Simulation summary

With r²SCAN, we obtain for Ba4Tc3O10 [I4/mmm] an energy above hull of 0.0 meV/atom, a cohesive energy of 5.74 eV/atom and a density of 6.94 g/cm³.
Calculations on orthorhombic Nb-Mo-Ir compound Nb3Mo2Ir [#65] with r²SCAN yield a unscreened plasma energy of free electrons of 4.91 eV, a least unscreened plasma energy over polarisations of 4.61 eV, a lowest plasmon of 11.70 eV, a plasmonic quality −ε1/ε2 at 633 nm of 0.26, a sunlight absorbed by an opaque piece of 34 % and a daylight through a 10 nm film of 12 %.
Calculations on tetragonal Mg-Cu-Au compound Mg3CuAu12 [#123] with r²SCAN yield a states at Fermi level with spin-orbit coupling of 0.33 per eV per atom.
With r²SCAN, we obtain for tetragonal La2TcPt3Si4 (lanthanum technetium platinum silicide) [#115] a states at the Fermi level per eV per atom of its element (La 5d) of 0.46, a states at the Fermi level per eV per atom of its element (La 4f) of 0.054, a states at the Fermi level per eV per atom of its element (Tc 4d) of 0.69, a states at the Fermi level per eV per atom of its element (Pt 5d) of 0.12 and a states at the Fermi level per eV per atom of its element (Si 3p) of 0.22.
With r2SCAN+rVV10, we obtain for monoclinic C12H8CuN6O7 [#15] an other spins edge below the valence band top of 0.22 eV and an other spins edge above the conduction band bottom of 0.61 eV.
With r²SCAN, we obtain for monoclinic LiPu4O12 (lithium plutonium oxide) [#12] a nearest neighbours (Pu–O) of 1.83 Å and a nearest neighbours (Li–O) of 2.03 Å.
Calculations on LaPtIn2 [Cmcm] with r²SCAN yield a states at Fermi level with spin-orbit coupling of 0.65 per eV per atom.
With r²SCAN, we obtain for orthorhombic Y4SbS2 [#63] an interband ε2 (0.5 eV) of 50, an interband ε2 (0.75 eV) of 47, an interband ε2 (1 eV) of 28, an interband ε2 (1.25 eV) of 18, an interband ε2 (1.5 eV) of 13 and an interband ε2 (2 eV) of 9.9.
Calculations on C15H16N2O5S [P-1] with HSE yield a computed band gap of 4.3 eV.
With r²SCAN, we obtain for tetragonal Fe-Ni-Al compound Fe2NiAl4 [#139] an interband ε2 (3 eV) of 12 and an interband ε2 (5 eV) of 8.6.
With r2SCAN+U+rVV10, we obtain for trigonal Ti3SeBr4Cl3 [#143] a hole mass (in the ab plane) of 6.5 m_e and a hole mass (along c) of 8.7 m_e.
Calculations on orthorhombic Ta-Zn-Al compound TaZnAl4 [#47] with r²SCAN yield a volume of 16 Å³ per atom.
With r²SCAN, we obtain for orthorhombic LaRh5As2 (lanthanum rhodium arsenide) [#71] a field gradient Vzz (La) of 4.98 ×10²¹ V/m², a field gradient's asymmetry (La) of 0.38, a quadrupole coupling size (La) of 24.8 MHz, a highest NQR line (La) of 5.24 MHz, a field gradient Vzz (As) of 10.3 ×10²¹ V/m² and a field gradient's asymmetry (As) of 0.05.
With r²SCAN, we obtain for orthorhombic Y-Mg compound Y3Mg5 [#65] a volume of 26 Å³ per atom.
Calculations on triclinic K2IF5 [#2] with r2SCAN shifted to the HSE06 gap yield a refractive index at long wavelengths of 1.55, an electronic permittivity of 2.40, a refractive index at 589 nm of 1.57, a birefringence at long wavelengths of 0.201, a birefringence at 589 nm of 0.213 and a Abbe number of 35.
With r²SCAN, we obtain for tetragonal V-Ni-Ga compound VNiGa2 [#123] a colour CIELAB (L*) of 76, a colour CIELAB (a*) of -1, a colour CIELAB (b*) of 1 and a colour CIELAB (C*) of 1.